r²SCAN gives hexagonal TlU3O9 [P6/mmm] (remark: the magnetic order is undecided) a net spin moment of 0.08 Bohr magnetons per atom.